Computed values

formula & space group & method & remark & result \\
\hline
orthorhombic Ir₄RhCu₂ intermetallic & Immm, No. 71 & PET-OMAD-S (machine-learned potential) & - & Hill shear modulus 136.6 GPa; E_VRH 353.9 GPa; highest Γ-point phonon frequency of the simulation cell 232.5 cm^-1; Poisson's ratio (Hill) 0.295; longitudinal wave speed cL in a polycrystal 5.132 km/s; polycrystalline transverse sound velocity 2.768 km/s \\
monoclinic BaCa₄TeSe₄ & C2/m, No. 12 & PET-OMAD-S (machine-learned potential) & - & Hill shear modulus 27.49 GPa; E_VRH 68.17 GPa; highest Γ-point phonon frequency of the simulation cell 205.4 cm^-1; enthalpy of mixing ΔH_mix from the C2/m end members BaCa₄Te₅ and BaCa₄Se₅ 6.586 meV/atom; Poisson's ratio (Hill) 0.240; longitudinal wave speed cL in a polycrystal 4.302 km/s \\
rhombohedral magnesium yttrium copper germanide (Mg₂YCu₂Ge₂) & R3̄m, No. 166 & MACE-MPA-0 (machine-learned potential) & - & Hill shear modulus 47.39 GPa; E_VRH 116.0 GPa; elastic stiffness coefficient c11 156.8 GPa; elastic stiffness coefficient c12 47.25 GPa; elastic stiffness coefficient c13 35.85 GPa; elastic stiffness coefficient c33 98.63 GPa \\
monoclinic Ga₂Te₃Se₂ & C2/m, No. 12 & rVV10 & - & Hill shear modulus 13.63 GPa; E_VRH 33.84 GPa; highest Γ-point phonon frequency of the simulation cell 255.5 cm^-1; Poisson's ratio (Hill) 0.241 \\
triclinic lithium thallium manganese bromide (Li₂TlMnBr₆) & P1̄, No. 2 & DFT (PBEsol) & - & Hill shear modulus 7.72 GPa; E_VRH 19.70 GPa; highest spin moment of any atom 3.715 Bohr magnetons; Poisson's ratio (Hill) 0.276; longitudinal wave speed cL in a polycrystal 2.376 km/s; polycrystalline transverse sound velocity 1.322 km/s \\
monoclinic Cd₂Ge₂PSb₃ & C2, No. 5 & r2SCAN meta-GGA & - & Hill shear modulus 25.51 GPa; E_VRH 65.74 GPa; Poisson's ratio (Hill) 0.288; longitudinal wave speed cL in a polycrystal 3.959 km/s; polycrystalline transverse sound velocity 2.159 km/s; ΘD (elastic) 233.2 K \\
tetragonal Ni₃ZnAl₂ intermetallic & P4/mmm, No. 123 & MACE-MPA-0 (machine-learned potential) & - & Hill shear modulus 56.71 GPa; E_VRH 151.7 GPa; elastic stiffness coefficient c11 183.7 GPa; elastic stiffness coefficient c12 141.8 GPa; elastic stiffness coefficient c13 142.3 GPa; elastic stiffness coefficient c33 179.3 GPa \\
tetragonal RhCo₈ intermetallic & I4/mmm, No. 139 & SevenNet-0 (machine-learned potential) & - & Hill shear modulus 59.02 GPa; E_VRH 160.7 GPa; elastic stiffness coefficient c11 294.9 GPa; elastic stiffness coefficient c12 123.3 GPa; elastic stiffness coefficient c13 169.3 GPa; elastic stiffness coefficient c33 229.2 GPa \\
tetragonal CsRbH₂Br₄ & I422, No. 97 & DFT (PBEsol) & - & Hill shear modulus 5.23 GPa; E_VRH 13.63 GPa; elastic stiffness coefficient c11 18.64 GPa; elastic stiffness coefficient c12 11.12 GPa; elastic stiffness coefficient c13 7.59 GPa; elastic stiffness coefficient c33 15.39 GPa \\
tetragonal V₂MnRu₃ intermetallic & P4/mmm, No. 123 & MACE-MPA-0 (machine-learned potential) & not the ground state & Hill shear modulus 79.85 GPa; E_VRH 212.9 GPa; elastic stiffness coefficient c11 303.5 GPa; elastic stiffness coefficient c12 184.9 GPa; elastic stiffness coefficient c13 173.5 GPa; elastic stiffness coefficient c33 257.3 GPa \\
CaMg2Ir & Cmcm & MACE-MPA-0 (machine-learned potential) & - & Hill shear modulus 30.39 GPa; E_VRH 75.88 GPa; Poisson's ratio (Hill) 0.249; longitudinal wave speed cL in a polycrystal 4.186 km/s; polycrystalline transverse sound velocity 2.421 km/s; ΘD (elastic) 283.4 K \\
cubic Ti₄Au₄Al₃Tl intermetallic & P4̄3m, No. 215 & DFT (PBEsol) & - & Hill shear modulus 52.62 GPa; E_VRH 138.6 GPa; highest Γ-point phonon frequency of the simulation cell 321.1 cm^-1; enthalpy of mixing ΔH_mix from the F4̄3m end members TiAuAl and TiAuTl -0.926 meV/atom; Poisson's ratio (Hill) 0.317; longitudinal wave speed cL in a polycrystal 4.615 km/s \\
Cs2Tl3Cl5 & C2/m & MACE-MPA-0 (machine-learned potential) & - & Hill shear modulus 5.15 GPa; E_VRH 13.75 GPa; Poisson's ratio (Hill) 0.334; longitudinal wave speed cL in a polycrystal 2.150 km/s; polycrystalline transverse sound velocity 1.074 km/s; ΘD (elastic) 105.5 K \\
Be2SeTe & I-42d & PET-MAD-S 1.6 (machine-learned potential) & - & Hill shear modulus 46.82 GPa; E_VRH 113.1 GPa; elastic stiffness coefficient c11 108.8 GPa; elastic stiffness coefficient c12 41.69 GPa; elastic stiffness coefficient c13 42.98 GPa; elastic stiffness coefficient c33 108.6 GPa \\
Se5S3 & P1 & r2SCAN+D3(BJ) & - & Hill shear modulus 8.68 GPa; E_VRH 21.65 GPa; highest Γ-point phonon frequency of the simulation cell 419.8 cm^-1; mixing enthalpy (reference states: Se and S, both in space group C2/c) 27.25 meV/atom; Poisson's ratio (Hill) 0.247 \\
tetragonal Co₅Pd₃ intermetallic & I4/mmm, No. 139 & EAM (force field) & - & Hill shear modulus 61.55 GPa; E_VRH 166.1 GPa; elastic stiffness coefficient c11 285.4 GPa; elastic stiffness coefficient c12 104.9 GPa; elastic stiffness coefficient c13 161.8 GPa; elastic stiffness coefficient c33 220.6 GPa \\
monoclinic NiPS & P2₁/c, No. 14 & MACE-MPA-0 (machine-learned potential) & - & Hill shear modulus 53.16 GPa; E_VRH 136.1 GPa; Poisson's ratio (Hill) 0.280; longitudinal wave speed cL in a polycrystal 6.173 km/s; polycrystalline transverse sound velocity 3.410 km/s; ΘD (elastic) 461.4 K \\
tetragonal ordered Cs₁.₅K₀.₅In₃ & I4̄m2, No. 119 & DFT (PBEsol) & - & Hill shear modulus 10.86 GPa; E_VRH 27.13 GPa; highest Γ-point phonon frequency of the simulation cell 202.0 cm^-1; Poisson's ratio (Hill) 0.249; longitudinal wave speed cL in a polycrystal 2.572 km/s; polycrystalline transverse sound velocity 1.487 km/s \\
monoclinic Hf₃Zr₃B₃N₂ & Cm, No. 8 & PET-OMat-S (machine-learned potential) & - & Hill shear modulus 106.7 GPa; E_VRH 263.3 GPa; highest Γ-point phonon frequency of the simulation cell 630.5 cm^-1; enthalpy of mixing ΔH_mix from the C2/m end members Zr₆B₃N₂ and Hf₆B₃N₂ 1.896 meV/atom; Poisson's ratio (Hill) 0.234; longitudinal wave speed cL in a polycrystal 5.833 km/s \\
monoclinic Cd₂ZnHg₅S₂Te₆ & Cm, No. 8 & SevenNet-0 (machine-learned potential) & - & Hill shear modulus 9.24 GPa; E_VRH 25.45 GPa; highest Γ-point phonon frequency of the simulation cell 239.0 cm^-1; enthalpy of mixing ΔH_mix from the Pmm2 end members CdHg₃STe₃ and CdZn₃STe₃ 0.485 meV/atom; Poisson's ratio (Hill) 0.377; longitudinal wave speed cL in a polycrystal 2.653 km/s \\
tetragonal lanthanum iridium germanide (LaIr₄Ge₆) & I4̄2m, No. 121 & PET-OMat-S (machine-learned potential) & - & Hill shear modulus 45.56 GPa; E_VRH 123.5 GPa; elastic stiffness coefficient c11 250.0 GPa; elastic stiffness coefficient c12 74.13 GPa; elastic stiffness coefficient c13 86.56 GPa; elastic stiffness coefficient c33 285.3 GPa \\
monoclinic Hf₂PtSe₄Te₂ & Cm, No. 8 & PET-OMat-S+D3(BJ) (machine-learned potential) & doubtful: the cell is unstable against strain in DFT & Hill shear modulus 20.98 GPa; E_VRH 52.28 GPa; Poisson's ratio (Hill) 0.246 \\
SrCuInS3 & P21/m & SevenNet-0 (machine-learned potential) & - & Hill shear modulus 21.40 GPa; E_VRH 56.14 GPa; Poisson's ratio (Hill) 0.312; longitudinal wave speed cL in a polycrystal 4.159 km/s; polycrystalline transverse sound velocity 2.176 km/s; ΘD (elastic) 257.9 K \\
monoclinic Pb₆S₂SeTe₃ & C2/m, No. 12 & DFT (PBEsol) & - & Hill shear modulus 28.64 GPa; E_VRH 72.26 GPa; Poisson's ratio (Hill) 0.262; longitudinal wave speed cL in a polycrystal 3.287 km/s; polycrystalline transverse sound velocity 1.868 km/s \\
trigonal Rb₃Te₂Se & P3, No. 143 & SevenNet-0+D3(BJ) (machine-learned potential) & doubtful: it relaxed to a cell whose proportions differ from the given one's by over 8% & Hill shear modulus 9.73 GPa; E_VRH 25.08 GPa; highest Γ-point phonon frequency of the simulation cell 135.0 cm^-1; enthalpy of mixing ΔH_mix from the P6̄2m end members RbSe and RbTe -3.212 meV/atom; Poisson's ratio (Hill) 0.289; longitudinal wave speed cL in a polycrystal 2.889 km/s \\
monoclinic Ta₂Re₅ intermetallic & C2/m, No. 12 & PET-OMAD-S (machine-learned potential) & - & Hill shear modulus 100.9 GPa; E_VRH 272.9 GPa; highest Γ-point phonon frequency of the simulation cell 204.8 cm^-1; Poisson's ratio (Hill) 0.352; longitudinal wave speed cL in a polycrystal 4.710 km/s; polycrystalline transverse sound velocity 2.249 km/s \\
PbSnSSe & Cm & PET-OMat-S (machine-learned potential) & - & Hill shear modulus 15.65 GPa; E_VRH 40.67 GPa; Poisson's ratio (Hill) 0.299; longitudinal wave speed cL in a polycrystal 2.891 km/s; polycrystalline transverse sound velocity 1.546 km/s; ΘD (elastic) 169.9 K \\
Nb2WMo & F-43m & SevenNet-0 (machine-learned potential) & - & Hill shear modulus 35.20 GPa; E_VRH 100.8 GPa; elastic stiffness coefficient c11 287.8 GPa; elastic stiffness coefficient c12 224.9 GPa; elastic stiffness coefficient c44 37.93 GPa; Poisson's ratio (Hill) 0.432 \\
Nb3C & Pmmn & PET-MAD-S 1.6 (machine-learned potential) & - & Hill shear modulus 86.44 GPa; E_VRH 224.9 GPa; Poisson's ratio (Hill) 0.301; longitudinal wave speed cL in a polycrystal 6.218 km/s; polycrystalline transverse sound velocity 3.317 km/s; ΘD (elastic) 443.8 K \\
Hf2TaMoGe2 & Pmc21 & MACE-MPA-0 (machine-learned potential) & - & Hill shear modulus 91.58 GPa; E_VRH 234.8 GPa; highest Γ-point phonon frequency of the simulation cell 251.2 cm^-1; enthalpy of mixing ΔH_mix from the Pnma end members HfMoGe and HfTaGe -9.714 meV/atom; Poisson's ratio (Hill) 0.282; longitudinal wave speed cL in a polycrystal 4.954 km/s \\
K2TeBr4I2 & C2/m & MACE-MPA-0 (machine-learned potential) & - & Hill shear modulus 2.41 GPa; E_VRH 6.48 GPa; Poisson's ratio (Hill) 0.345; longitudinal wave speed cL in a polycrystal 1.714 km/s; polycrystalline transverse sound velocity 0.833 km/s; ΘD (elastic) 80.55 K \\
tetragonal CsCaHF₂ & P4/mmm, No. 123 & DFT (PBEsol) & - & Hill shear modulus 26.50 GPa; E_VRH 65.58 GPa; elastic stiffness coefficient c11 104.2 GPa; elastic stiffness coefficient c12 26.79 GPa; elastic stiffness coefficient c13 17.40 GPa; elastic stiffness coefficient c33 59.56 GPa \\